Computed values

ScIr2Ge [No. 139] / HSE06 / density of states within about 0.4 eV of the Fermi level 0.184 states/eV per atom
BaSrO2 [No. 164], superlattice period 2 + 2 / HSE06 / bulk modulus 81 GPa
Co4NiAg [No. 38] / r2SCAN / volume 12 Å³/atom
Ni2SnTe2, sheet, two layers, turned 180°, Te over Sn / r2SCAN+rVV10 / work function 5.1 eV
HfTiNb4 [No. 12], superlattice period 2 + 2 / PBEsol / density of states within about 0.4 eV of the Fermi level 1.456 states/eV per atom
NbMoAs2 [No. 7], superlattice period 2 + 2 / PBEsol / elastic Debye temperature 448.4 K
Sn6TeSe [No. 47], superlattice period 1 + 1 / rMS-RPBEl / calculated band gap 0.0 eV
NbWC2 [No. 25], superlattice period 3 + 3 / r2SCAN / mean distance from Nb to its 6 nearest neighbours 2.262 Å
MgCN2 [No. 166] / r2SCAN / volume 11 Å³/atom
Li2Lu2Pd2SiGe [No. 160], superlattice period 2 + 2 / HSE06 / density 8.660 g/cm³ / mean distance to the nearest neighbour 2.744 Å / lattice constant a 4.513 Å / lattice constant c 44.19 Å / mean distance from Ge to its 8 nearest neighbours 2.770 Å / mean distance from Si to its 8 nearest neighbours 2.756 Å
Cu5Al [No. 189] / r2SCAN / volume 12 Å³/atom
SrY2Se4 [No. 10] / vdW-DF3-opt2 / calculated band gap 1.2 eV
TiAlB4 [No. 191], superlattice period 2 + 2 / r2SCAN+rVV10 / density of states within about 0.4 eV of the Fermi level 0.188 states/eV per atom
W4B3C3 [No. 12], superlattice period 2 + 2 / r2SCAN / density 13.40 g/cm³ / mean distance to the nearest neighbour 1.867 Å / lattice constant a 20.02 Å / lattice constant b 2.957 Å / lattice constant c 6.746 Å / β of the conventional cell 93.77 °
Ga2SbAs [No. 156], superlattice period 1 + 1 / SevenNet-l3i5 (machine-learned potential) / volume 27 Å³/atom
Hf4InGaC2 [No. 164], superlattice period 3 + 3 / PET-MAD-S 1.6 (machine-learned potential) / formation energy -0.8 eV/atom
A15 Mo3Si / LDA (VWN) / density of states within about 0.4 eV of the Fermi level 0.493 states/eV per atom
ZnIn2GeAs4 [No. 121] / HSE06 / calculated band gap 0.6 eV
GeBr2 [No. 164] / GLLB-SC / calculated band gap 3.6 eV
CaMgPb2P4 [No. 82], superlattice period 1 + 1 / r2SCAN / formation energy -0.3 eV/atom
Hf4MnFeIr2 [No. 123], superlattice period 1 + 1 / SevenNet-0 (machine-learned potential) / volume 17 Å³/atom
BaSrCuO3 [No. 59], superlattice period 2 + 2 / r2SCAN / formation energy -2.2 eV/atom
CaNiPdGeSi [No. 129], superlattice period 1 + 1 / r2SCAN / density of states within about 0.4 eV of the Fermi level 0.492 states/eV per atom
NbVRe2B4 [Amm2] / r2SCAN / volume 10 Å³/atom